FeCo₃Ni₂ in Amm2
functional: DFT-PBEsol
ΔHf: 0.01 eV atom⁻¹